| crystal | space group | case | functional | result |
|---|---|---|---|---|
| MgMo$_{2}$Si$_{2}$ | No. 127 | - | DFT (PBEsol) | density of states within about 0.4 eV of the Fermi energy 0.262 states/eV per atom |
| BaMgPt$_{2}$In | No. 119 | Ge incorporated on the In sublattice, 1 of 5 replaced | optPBE-vdW | density of states within about 0.4 eV of the Fermi energy 0.482 states/eV per atom |
| YSc2ZrSb2 | I4mm | Nb substituting for Zr, 1 in 5 | DFT (r2SCAN) | density of states within about 0.4 eV of the Fermi energy 0.924 states/eV per atom |
| ScZr4N4 | I4/m | Y substituting for Sc, 1 in 4 | hybrid DFT (HSE06) | density of states within about 0.4 eV of the Fermi energy 0.286 states/eV per atom |
| Nb$_{4}$MnRuIr$_{6}$ | No. 12 | - | HISS | density of states within about 0.4 eV of the Fermi energy 0.351 states/eV per atom; degree of spin polarisation around E$_{F}$ -27.10 %; largest local spin magnetic moment μ$_{spin}$ 4.123 Bohr magnetons |
| Ag2Cu3Al8 | Cmmm | - | r2SCAN+SOC | density of states within about 0.4 eV of the Fermi energy 0.228 states/eV per atom |
| PtPdSi | No. 129 | In incorporated on the Si sublattice, 1 of 8 replaced | hybrid DFT (HSE06) | density of states within about 0.4 eV of the Fermi energy 0.113 states/eV per atom |
| MnCo$_{3}$Se$_{4}$ | No. 215 | Cr incorporated on the Mn sublattice, 1 of 4 replaced | optPBE-vdW | density of states within about 0.4 eV of the Fermi energy 0.960 states/eV per atom; degree of spin polarisation around E$_{F}$ -2.43 %; net spin magnetic moment per cell 6.366 Bohr magnetons; largest local spin magnetic moment μ$_{spin}$ 1.622 Bohr magnetons |